Simulation summary

Q: What does WC give for the (010) surface of Mg2Cd3STe4 in Cm (9.0 Å film) (remark: doubtful: it includes the strain energy of another functional's geometry)?
A: The surface formation energy is 0.37 J m-2.